DFT results

amorphous InGaZnO4 of low density (4.75 g/cm³), O atom (bonded to 3 Ga at 1.84 to 1.96 Å), defect-free, quenched sample 6
functional: r²SCAN with semicore states
remark: such values missed their lab check; a learned potential made the glass
NQCC C_Q for ¹⁷O: 5.25 MHz

2H-MoSe2 in P63/mmc, Br on Se's site
functional: DD-RSH-CAM
remark: a charge may not be stable; this method missed its lab check
lower limit of the stable charge states: -1 e

splitting of COOH* into CO* + OH* on the mixed aluminum/rhodium-terminated RhAl(110) surface
functional: harmonic transition-state theory on RPBE//rev-vdW-DF2
remark: the saddle is mainly another motion than the bond's breaking
log10 k_fwd (s⁻¹) at 200 °C: 8.8
log10 k_fwd (s⁻¹) at 300 °C: 9.6
log10 k_fwd (s⁻¹) at 400 °C: 10.2
log10 of the reverse rate constant in s⁻¹ at 300 °C, per site at unit coverages: 0.6

clean Co(0001), reaction Ru(tmm)(CO)3 → Ru(tmm)(CO)2* + CO* (Ru(tmm)(CO)3 = tricarbonyl(trimethylenemethane)ruthenium) at a full inhibitor layer of acetic acid (bound by AcOH → C2H3O2* + ½ H2; 6.8 per nm²), 1.47 nm² cell, gas at 10 Pa
functional: transition-state theory on r²SCAN+rVV10
remark: not checked against measurements; a structure isn't fully relaxed; a surface atom is drawn up, over an unknown barrier; from a constrained structure, not a true saddle; the final products' energy is unknown; the inhibitors move aside, over an unknown barrier; with estimated vibrations
lg(r_net / s⁻¹) per site, competing pathways excluded, T = 150 °C: -35.3
lg(r_net / s⁻¹) per site, competing pathways excluded, T = 250 °C: -28.8
lg(r_net / s⁻¹) per site, competing pathways excluded, T = 350 °C: -24.3

zinc-blende BN, point defect C(B), charge -1, C relaxed off the site, no free-carrier scattering, 1e20 defects/cm³
functional: r²SCAN + T-matrix and Boltzmann transport
remark: this method missed its lab check on dopants that give free carriers
mean phonon-defect scattering rate τ⁻¹ at 3 THz from the mass perturbation VM alone: 0.00020 ns⁻¹
mean phonon-defect scattering rate τ⁻¹ at 4 THz from the mass perturbation VM alone: 0.00067 ns⁻¹
mean phonon-defect scattering rate τ⁻¹ at 6 THz from the mass perturbation VM alone: 0.0036 ns⁻¹
mean phonon-defect scattering rate τ⁻¹ at 8 THz from the mass perturbation VM alone: 0.013 ns⁻¹
mean phonon-defect scattering rate τ⁻¹ at 12 THz from the mass perturbation VM alone: 0.090 ns⁻¹
mean phonon-defect scattering rate τ⁻¹ at 16 THz from the mass perturbation VM alone: 0.48 ns⁻¹

the gas-phase reaction Nb(NMe2)5 + H2 → NbH(NMe2)4 + HNMe2
functional: ωB97M(2)//PBE0-D3(BJ)
remark: not checked against measurements
single-step enthalpy of the transition state relative to separated reactants at 298 K: 92.4 kJ/mol

bare TiSi2(001) in the C54 phase, reaction [C4H12NSi]* + Hf(NMe2)4 → NMe2* + [C4H12NSi]Hf(NMe2)3* (Hf(NMe2)4 = tetrakis(dimethylamido)hafnium) at a full inhibitor layer of bis(dimethylamino)dimethylsilane (bound by SiMe2(NMe2)2 → SiC4H12N* + C2H6N*; 1.3 per nm²), 1.57 nm² cell, gas at 10 Pa
functional: transition-state theory on optB88-vdW//r²SCAN+rVV10
remark: not checked against measurements; from a constrained structure, not a true saddle; other bonds change too; the slab has a lower form; with estimated vibrations
log10 of the surface reaction rate constant relative to the adsorbed state, k in s⁻¹, T = 250 °C: -26.9

bare Ru(0001), surface Ru atom (bonded to 9 Ru, and to C of the adsorbate; 0.1 Å above the adsorbate-free surface's top heavy atom) beside reacted CoCp(CO)2 (split into C6H5CoO (on Ru) and CO (on Ru)), coverage 0.99 per nm²
functional: r²SCAN+rVV10
remark: other products may be lower
smallest bond length d(Ru–Ru): 2.70 Å
maximum Ru–Ru bond length: 2.72 Å
substrate–adsorbate bond distance d(Ru–C): 1.86 Å

monoclinic ZrO2 in P21/c, point defect Si(Zr)
functional: DD-RSH-CAM
remark: this charge state isn't settled
nearest-neighbour distance dNN of Si (neighbour: O), charge +4: 1.67 Å
Δr(Si) from the lattice site, q = +4: 0.59 Å
nearest-neighbour distance dNN of Si (neighbour: O), charge +3: 1.68 Å
Δr(Si) from the lattice site, q = +3: 0.53 Å
nearest-neighbour distance dNN of Si (neighbour: O), charge +2: 1.63 Å
Δr(Si) from the lattice site, q = +2: 0.20 Å

dissociative electron capture by gaseous SnF(OH)2 to give Sn(OH)2 + F⁻
functional: ωB97M-V//ωB97X-D3(BJ)
remark: not checked against measurements
thermodynamic threshold (T = 0 K): -0.46 eV

zinc-blende SiC, Ge diffusing interstitially, path: the lowest for long-range travel, charge +4
functional: GGA-PBEsol
remark: not checked against measurements
lowest principal value of the migration dipole tensor, P_saddle − ⟨P_ground⟩ with the ground state averaged over its orientations (positive when it dilates the lattice): -4.0 eV
middle eigenvalue of ΔP = P_saddle − ⟨P_ground state⟩, with ⟨ ⟩ the average over orientations (positive for lattice expansion): 6.0 eV
largest eigenvalue of ΔPij = Pij(saddle) − ⟨Pij(ground state)⟩ averaged over orientations (positive for lattice expansion): 11.7 eV

bare Cu(111), reaction HfCp(NMe2)3 → C11H22HfN3* + H* (by C-H scission; HfCp(NMe2)3 = (cyclopentadienyl)tris(dimethylamido)hafnium) at a full inhibitor layer of acetylacetone (enol) (bound by Hacac → C5H7O2* + ½ H2; 2.7 per nm²), 1.48 nm² cell
functional: rev-vdW-DF2//r²SCAN+rVV10
remark: not checked against measurements; the inhibitors move aside, over an unknown barrier
ΔE‡ relative to the separated reactants: 0.80 eV
barrier height measured from the adsorbed state: 1.42 eV
TS energy on the inhibited surface relative to that on the uninhibited surface, each at its best site: 1.15 eV

amorphous oxide with a metal composition of In:Ga:Zn = 2:2:1, H atom (neighbours In at 1.87 Å (which has 5 O), In at 2.03 Å (5 O); nearest O at 2.55 and 2.76 Å) at interstitial H (charge -1; as H on metal; nearest metals In at 1.9 Å, In at 2.0 Å, In at 2.8 Å, In at 3.1 Å and In at 3.4 Å)
functional: LAK on r²SCAN geometries
remark: such values missed their lab check, which had only other elements; a learned potential made the glass; usually not the lowest form at this charge
quadrupolar coupling C_Q(²H): 0.060 MHz
quadrupolar asymmetry: 0.11

hydrogen interstitial near the interface between orthorhombic HfO2(100) and amorphous SiO2, 0.8 Å into the amorphous SiO2 from interface 2, bonded to 1 O at charge +1, bonded to 2 Hf at charge -1
functional: HSE
remark: one site in one model; its depth differs with its charge; this method missed its lab check
CTL (+1/-1) relative to the o-HfO2 VBM: 4.74 eV
transition level below conduction band of orthorhombic HfO2 (+1/-1): 1.30 eV
(+1/-1) charge transition level above the VBM of amorphous SiO2: 5.17 eV
EC − Et (+1/-1, a-SiO2): 2.30 eV

CHCHCCH(ads) → C2H2(ads) + CHC(ads) on Mo(110)
functional: optB88-vdW//rev-vdW-DF2
remark: not checked against measurements
energy of reaction with all species adsorbed separately: -0.95 eV

cyclo[C(CH)CHCHCHCH] adsorbed on Ir(211)
functional: optB88-vdW//rev-vdW-DF2
remark: the same calculation in rev-vdW-DF2 missed its lab check
E_f (vs. CH4(g), H2(g)): 4.87 eV